Calculated properties

Rh4InSn6(001) slab (I-42m), thickness t = 9.7 Å / WC / work function φ: 4.5 eV
Ta2Nb2C3(11-20) slab (R-3m), thickness t = 7.8 Å / HSE06 / work function φ: 3.7 eV
RhCoCu2Al6(11-20) slab (P3m1), thickness t = 4.1 Å / vdW-DF / work function φ: 4.3 eV
Hf3C2O(100) slab (C2/m), thickness t = 9.7 Å / PBEsol / work function φ: 2.9 eV
Nb11Mo(010) slab (Cmmm), thickness t = 6.9 Å / HSE06 / work function φ: 4.7 eV
ZrTiAg, (101) surface slab, thickness ≈ 10 Å, Zn substituted for the outermost Ag / BEEF-vdW / work function φ: 4.0 eV
Ca2CuFeO3S, (100) film, about 8 Å thick, with Al for the outermost Fe / PBEsol / work function φ: 3.7 eV
HfTiFeIr(110) slab (F-43m), thickness t = 8.8 Å / MS-PBEl (remark: doubtful) / work function φ: 4.2 eV
NiCu6(001) slab (C2/m), thickness t = 7.5 Å / r2SCAN / work function φ: 4.5 eV
InSbTe3 (P2/m), sheet, 2 layers / LDA (remark: doubtful) / work function φ: 5.4 eV
Hf6PtSe2(10-10) slab (P-62m), thickness t = 19.2 Å / r²SCAN+SOC / work function φ: 3.8 eV
BaPdAlSi2(100) slab (I-4m2), thickness t = 8.6 Å / HSE06 (remark: doubtful) / work function φ: 3.5 eV
Ti4InSnC2 (P-6m2), (11-20) surface, 4.7 Å film / PBEsol / work function φ: 3.7 eV
ZrIr2In(100) slab (I4/mmm), thickness t = 4.3 Å / r2SCAN / work function φ: 4.1 eV
Au2In2Bi(100) slab (Cmc21), thickness t = 6.4 Å / PBEsol+D3(BJ) (remark: doubtful) / work function φ: 4.2 eV
Hf3Zr2S8Te2, Ti substituting for Zr (next to 6 S) in a sheet, 1 in 4 / rev-vdW-DF2 (remark: doubtful) / work function φ: 5.4 eV
Mg3PtPd, (001) surface slab, t_film ≈ 9 Å, surface ∥ parent {110}_tet / PBEsol / work function φ: 4.2 eV
Pd2B(001) slab (Pnnm), thickness t = 4.7 Å / PBEsol / work function φ: 4.9 eV
La2Cu3Si(10-10) slab (P63/mmc), thickness t = 9.5 Å / r²SCAN+rVV10 / work function φ: 2.5 eV
Ca5Zn4Ge, (110) surface slab, slab thickness of about 10 Å, surface indexed in the ordered cell / rev-vdW-DF2 / work function φ: 3.2 eV
BaCu2Al(10-10) slab (P63/mmc), thickness t = 7.4 Å / optPBE-vdW / work function φ: 3.2 eV
Bi2In3SbTe9, neutral Bi vacancy defect in a sheet, 30-site supercell / HSE06 (remark: doubtful) / work function φ: 4.7 eV
HfCoSi(001) slab (Pnma), thickness t = 10.5 Å / HISS / work function φ: 3.6 eV
ZrIrP(100) slab (Pnma), thickness t = 13.0 Å / optB88-vdW / work function φ: 4.3 eV